Simulation summary

At the LDA level, a (0001)-oriented surface of Fe2S3 (R-3c, no. 167) (9.1 Å film) (remark: doubtful) shows an electronic density of states near the Fermi level (within about 0.2 eV) of 1.188 states/eV per atom. At the PBE level, a (111)-oriented surface of fluorite-type PtSn2 (Fm-3m, no. 225) (15.1 Å film) shows a mean nearest-neighbour distance of 2.801 Å, a slab thickness between the outermost nuclei of 13.23 Å and a shortest interatomic distance d_min of 2.743 Å. At the PBE+D3(BJ) level, Sb3GaSe4Te2 (Cm, no. 8) shows an average interlayer distance d of 9.468 Å. At the PBE level, Hf2ZrTiS8 (P2/m, no. 10) (remark: doubtful: it includes the strain energy of another functional's geometry) shows a formation enthalpy of -1.6 eV/atom. At the r2SCAN level, the (100) surface of W3Ge2Si4 (Fmm2) (6.9 Å film) (remark: doubtful: it includes the strain energy of another functional's geometry) shows a surface formation energy of 2.2 J/m2. According to r2SCAN, a neutral missing Si atom (site 1 of 2) in Nb2Si3C5 (Cm, no. 8) (30-atom cell, from the pure elements) has a defect formation energy of 2.6 eV. According to HSE06, a sheet of ZrSnS4 has a calculated band gap of 1.2 eV. At the LDA level, a two-dimensional crystal of rhombohedral BiI3 (3 layers) shows an electron affinity (EA) of 4.2 eV. At the GFN1-xTB (tight binding) level, a substitutional B impurity at the C site (site 2 of 2) in Si2CGe (P3m1, no. 156) (1 in 8) shows an electronic density of states near the Fermi level (within about 0.4 eV) of 0.085 states/eV per atom. According to PBE, a neutral Au vacancy in AuSb2 (Pa-3) (24-atom cell) has an average outward relaxation of the first-neighbor shell around the defect of -0.210 Å and a maximum host-atom displacement of 0.256 Å. According to SevenNet-l3i5 (machine-learned potential), a (100)-oriented surface of TaNi3 (Pmmn, no. 59) (8.4 Å film) has a surface formation energy of 1.6 J/m2. According to PBEsol, a neutral He interstitial in Pb4SnSe2Te3 (Cm) (30-atom cell, from the pure elements) has a defect formation energy of 0.8 eV. At the vdW-DF-C09 level, a substitutional K impurity at the Ba site in Ba2ZrTaO6 (Cmmm, no. 65) (1 in 6) shows an electronic density of states near the Fermi level (within about 0.4 eV) of 0.156 states/eV per atom. At the MS2 level, Sr2Hf2Pb2As (Cc, no. 9) shows an electronic density of states near the Fermi level (within about 0.4 eV) of 0.635 states/eV per atom. At the PBEsol level, Al2CS (R3m, no. 160) shows a calculated band gap of 0.8 eV. According to PET-OMAD-S+D3(BJ) (machine-learned potential), TaNb2P3 (C2, no. 5) has a B0 of 201 GPa.